When the (001) surface of monoclinic Ba4ZnSn11O16 (space group Pm) is calculated with DFT (r2SCAN), the surface formation energy is 0.4 J/m^2.
We ran DFT (r2SCAN) on tetragonal ZrZnGe2 (space group P4/nmm) and found that its theoretical density is 7.28 g/cm^3, its decomposition energy (negative if stable) is 5 meV per atom, its E_coh is 4.20 eV per atom and its DOS at the Fermi level is 0.14 per eV per atom.
We ran r2SCAN+rVV10 on Sc2PCl2 (space group P-3m1) and found that its theoretical density is 3.01 g/cm^3, its decomposition energy (negative if stable) is -53 meV per atom, its E_coh is 5.08 eV per atom and its DOS at the Fermi level is 0.28 per eV per atom.
We ran HSE06+D3 on rhombohedral Mg2TeI2 (space group R-3m) and found that its ΔH_f is -1.1 eV per atom.
We ran r2SCAN+rVV10 on the (02-21) surface of ferroelectric lithium tantalate and found that its surface formation energy is 1.6 J/m^2.
We ran hybrid DFT (HSE06) on Ga2GeS (space group I-42d) and found that its computed minimum direct band gap is 1.64 eV and its computed electronic band gap E_g with SOC included is 1.62 eV.
We ran hybrid DFT (HSE06) on thortveitite-type cadmium pyrovanadate and found that its computed minimum direct band gap is 4.20 eV.
We ran DFT (r2SCAN) on the (31-2) surface of Nd2Rh4In3 (space group C2/m) and found that its surface formation energy is 1.0 J/m^2.
We ran DFT (r2SCAN) on the (001) surface of Ni3Pt4 (space group I4/mmm) and found that its workfunction is 5.5 eV.
When a neutral nitrogen monovacancy (V_{N}) in rock-salt scandium nitride (space group Fm-3m) is calculated with DFT (r2SCAN), the total magnetic moment change ΔM upon vacancy formation is 0.00 μB.
When CuIn3Sb2Te2 (space group Fmm2) is calculated with HSE06+D3, the computed minimum direct band gap is 0.72 eV, the computed electronic band gap E_g with SOC included is 0.47 eV, the theoretical density is 6.01 g/cm^3 and the decomposition energy (negative if stable) is 38 meV per atom.
When triclinic Lu2ZrO5 (space group P-1) is calculated with hybrid DFT (HSE06), the computed E_gap is 5.5 eV.
We ran r2SCAN+rVV10 on orthorhombic SnICl (space group Pnma) and found that its V/N is 32 Å³ per atom.
When the (110) surface of tetragonal Fe5Co4 (space group I4/mmm) is calculated with RPBE, the H adsorption energy (RPBE) is -0.46 eV, the S adsorption energy (RPBE) is -2.02 eV and the RPBE adsorption energy difference E_ads(H) − E_ads(S) is 1.56 eV.
We ran DFT (r2SCAN) on monoclinic Ca2ZnGa3 (space group Cm) and found that its elastic shear modulus is 42 GPa and its modulus of elasticity is 102 GPa.
We ran r2SCANh on orthorhombic Sc16Mo7TeO48 (space group Fmmm) and found that its V/N is 12 Å³ per atom.
When monoclinic OsSbS (space group P21/c) is calculated with hybrid DFT (HSE06), the ΔH_f is -0.4 eV per atom.
We ran the study of adsorption in HSE06+D4 (starting from r2SCAN's structures) on the (112) surface of monoclinic Ta2Nb5Mo4 (space group C2/m) and found that its H adsorption energy (HSE06+D4) is -1.21 eV, its Cl adsorption energy (HSE06+D4) is -2.75 eV and its difference in adsorption energies ΔE_ads(H) − ΔE_ads(Cl) from D4-corrected HSE06 is 1.54 eV.
We ran the study of doping limits (r2SCAN, against HSE06's band edges) on huntite-type neodymium gallium borate and found that its n-type doping limit (E_CBM − E_F) is 1.87 eV.
We ran r2SCANh on Ba8Sr8Ti15GeO48 (space group I4mm) and found that its computed electronic band gap E_g with SOC included is 3.14 eV, its theoretical density is 5.68 g/cm^3 and its decomposition energy (negative if stable) is 9 meV per atom.
When the (120) surface of tetragonal Nb5Se4 (space group I4/m) is calculated with DFT (r2SCAN) (remark: perhaps lowered by a distortion), the surface formation energy is 0.7 J/m^2.
We ran a hydrogen-like model (on r2SCAN's band mass) on the lithium interstitial (Li_{i}) in beta-gallium oxide (space group C2/m) (remark: a hydrogen-like estimate) and found that its E_C − E_D is 0.03 eV and its depth of the deepest CTL from the closest band edge is 0.03 eV.
We ran DFT (r2SCAN) on the (001) surface of monoclinic CsCd3Sn2 (space group C2/m) (remark: on (001), O next to Cs, H to Sn) and found that its r²SCAN co-adsorption energy of adjacent H2O fragments is 0.24 eV.
We ran DFT (r2SCAN) on the (02-21) surface of rhombohedral Sr7ZnAl12O24Se2 (space group R3m) (remark: may be polar) and found that its surface formation energy is 1.3 J/m^2.
When cubic Pt7Ga (space group Fm-3m) is calculated with DFT (r2SCAN), the B_0 is 255 GPa.
When La2Zr2O7 (space group Fd-3m) is calculated with r2SCAN, harmonic, the minimum optical phonon frequency at q = 0 (r2SCAN, imaginary given as negative) is 54 cm^-1, the r2SCAN wavenumber of the highest optical mode at Γ excluding the non-analytical term is 737 cm^-1, the lowest wavenumber of the cell-doubling phonons calculated with r2SCAN (negative if imaginary) is 55 cm^-1, the largest imaginary phonon frequency (r2SCAN, given as negative, 0 if none) is 0 cm^-1, the highest frequency in the r²SCAN phonon dispersion is 747 cm^-1 and the ⟨ω_ph⟩ (r2SCAN) is 310 cm^-1.
We ran DFT (r2SCAN) on wurtzite zinc selenide (space group P63mc) and found that its magnetization M is 0.0 Bohr magnetons per atom.
When the (100) surface of cubic ScRh2Tl (space group Fm-3m) is calculated with DFT (r2SCAN), the surface formation energy is 1.7 J/m^2.
We ran DFT (r2SCAN) on the (110) surface of L21 Rh2HfAl (remark: on (110), C next to Hf, H to Hf and Rh) and found that its r2SCAN CH4* dissociation barrier is 0.84 eV, its r²SCAN barrier height E_b for dissociative chemisorption of gaseous CH4 is 0.568 eV and its E_TS for CH4 dissociation in r2SCAN is 0.57 eV.
When the (100) surface of Sm3SiS6Cl (space group P21) is calculated with DFT (r2SCAN), the surface formation energy is 0.5 J/m^2.
When pyrochlore-type PbTcO3 is calculated with DFT (r2SCAN), the elastic shear modulus is 77 GPa and the modulus of elasticity is 199 GPa.
We ran RPBE on the (310) surface of tetragonal ordered In0.75Ga0.25Te (space group I-42m) and found that its surface formation energy is 0.0 J/m^2.